- 3R-WS2 (R3m), +4.5% shear strain between [11-20] and [0001]: MACE-MPA-0+D3(BJ) (machine-learned potential) wavenumber of the lowest-lying optical phonon at the Brillouin zone centre (negative if imaginary) 276.6 cm^-1